{"formula": "Al4Se3O2", "sg": "C2/m", "xc": "DFT-PBEsol", "ΔH_f [eV atom⁻¹]": -1.29}
{"formula": "Nb2WSi6", "sg": "C222", "xc": "DFT-HSE06", "ΔH_f [eV atom⁻¹]": -0.52}
{"formula": "Rb2SeCl6", "sg": "Fm-3m", "xc": "r2SCAN+D3(BJ)", "remark": "doubtful: it includes the strain energy of another functional's geometry", "ΔH_f [eV atom⁻¹]": -1.39}
{"formula": "Sc2C", "sg": "Pnnm", "xc": "MACE-MPA-0 (machine-learned potential)", "remark": "doubtful", "ΔH_f [eV atom⁻¹]": -0.42}
{"formula": "AuCrO2", "sg": "R-3m", "xc": "BEEF-vdW", "remark": "not the ground state", "ΔH_f [eV atom⁻¹]": -1.33}
{"formula": "ScPtRhIn", "sg": "F-43m", "xc": "optB88-vdW", "ΔH_f [eV atom⁻¹]": -0.87}
{"formula": "LiScSTe", "sg": "Cc", "xc": "DFT-PBEsol", "ΔH_f [eV atom⁻¹]": -1.28}
{"formula": "V5Si", "sg": "Cmmm", "xc": "RPA@r2SCAN", "ΔH_f [eV atom⁻¹]": -0.23}
{"formula": "In4AlN4Sb", "sg": "R3m", "xc": "DFT-r2SCAN", "ΔH_f [eV atom⁻¹]": -0.05}
{"formula": "Ag2AlGaS3Te", "sg": "P1", "xc": "WC", "ΔH_f [eV atom⁻¹]": -0.52}
{"formula": "Pb3SnS4", "sg": "Amm2", "xc": "MACE-MPA-0 (machine-learned potential)", "ΔH_f [eV atom⁻¹]": -0.49}
{"formula": "SrBe2P2", "sg": "P-3m1", "xc": "MS2", "ΔH_f [eV atom⁻¹]": -0.78}